DFT results

At the r2SCAN+rVV10 level, one NH3 molecule in amorphous GeO2 (at one cell's lowest site, centred 2.45 Å from the nearest atom of the undisturbed glass, closest contact H to O 1.96 Å, at rest) (remark: a learned potential made the glass) shows an atoms-in-molecules (AIM) net molecular charge of 0.17 e, a maximum bond length in the molecule of 1.030 Å, a maximum host-atom displacement of 0.39 Å and an E_strain (glass) of 0.91 eV.

At the r2SCAN+rVV10 level, one H2O molecule in amorphous phase of As2Se3 (transition state with closest guest–host pair H···Se at 2.15 Å, in one cell's bottleneck centred 2.07 Å from the nearest atom of the glass without the guest) (remark: a learned potential made the glass; one of the path's saddles is unconfirmed, so the barrier may be too low; a lower path may be missing) shows an atoms-in-molecules (AIM) net molecular charge of -0.06 e, a maximum bond length in the molecule of 0.985 Å, a maximum host-atom displacement of 0.98 Å and an E_strain (glass) of 0.60 eV.

According to r2SCAN+rVV10, one H2O molecule in amorphous phase of CaMgSi2O6 (static geometry at the minimum-energy site of one simulation cell, centre 0.99 Å from the closest atom of the guest-free glass, closest contact H···O = 1.41 Å) (remark: a learned potential made the glass; bonds of the glass change; for the intact gas, which may also react with the glass) has an atoms-in-molecules (AIM) net molecular charge of -0.07 e, a maximum bond length in the molecule of 1.054 Å, a maximum host-atom displacement of 1.96 Å, an E_strain (glass) of 0.89 eV and a residual strain energy after gas removal of 0.53 eV.